r2SCAN run on zincblende zinc selenide in F4̄3m, Se-site Ge, 1 in every 16 substituted finished: substitution energy = 4.16 eV
r2SCAN+SOC run on Pd₂Ag₇ in P3̄1m, (0001)-oriented surface, 6.9 Å thick film finished: work function = 4.56 eV
HSE06 run on Ba3Sc2TaO9 in P-3m1 finished: density of states within about 0.4 eV of the Fermi level = 0.437 states/eV per atom
EAM (force field) run on Ta5Ni8 in R-3m, (10-11) surface, 4.1 Å film finished: surface energy = 1.87 J/m2
PBEsol run on Ba₂Pt₆AlP in R3̄m, neutral native Ba interstitial, 30 atoms/cell finished: density of states within about 0.4 eV of the Fermi level = 0.350 states/eV per atom
LDA run on CsNa₂H₃ in Immm, (010)-oriented surface, 9.5 Å thick film finished: ionization potential = 4.02 eV
PBE0-1/3 run on Cs₂Al₂As₂O₉ in P1̄, As-site Sn, 1 in every 8 substituted (remark: doubtful) finished: calculated widest gap near the Fermi level = 4.629 eV
r2SCAN-L run on Co₂PtNi₄ in Imm2 finished: density of states within about 0.2 eV of the Fermi level = 1.074 states/eV per atom, spin polarisation near the Fermi level = -71.14 %, largest spin moment on one atom = 1.806 μB
PBEsol run on GaPOS₃ in P1 finished: formation energy = -0.83 eV/atom
r2SCAN run on Cd₄Zn₃S₇ in Imm2, S-site P (site 4 of 7), 1 in every 14 substituted finished: lattice constant a = 3.991 Å, lattice constant b = 3.941 Å, lattice constant c = 40.50 Å, mean distance from the doped site to its 4 nearest neighbours = 2.419 Å, change in volume per atom = 0.044 %
SCAN+rVV10 run on NbMoAl₆ in C2/m finished: density of states within about 0.2 eV of the Fermi level = 0.186 states/eV per atom, spin polarisation near the Fermi level = 13.06 %, largest spin moment on one atom = 0.487 μB
r2SCAN run on BaSr3CaZn in I4/mmm finished: density of states within about 0.4 eV of the Fermi level = 1.062 states/eV per atom, shear modulus (Hill average) = 8.57 GPa, Young's modulus (Hill average) = 21.54 GPa, energy of mixing from Ba4CaZn and Sr4CaZn in the P4/mmm structure = -8.313 meV/atom, Poisson's ratio (Hill average) = 0.256, longitudinal speed of sound in a polycrystal = 2.935 km/s